DFT-PBE run on orthorhombic Ti2S3O (Amm2, orthorhombic) (remark: doubtful: it includes the strain energy of another functional's geometry) finished: mixing energy relative to TiO2 and TiS2 in the P42/mnm structure = 45.38 meV atom⁻¹